First-principles data

crystal & symmetry & method & In2GaAlAs4–In2GaAlSb4 mixing energy (I-4 endmembers as reference) [meV/atom] \\
\hline
In2GaAlSbAs3 & P1 & rev-vdW-DF2 & 14.13 \\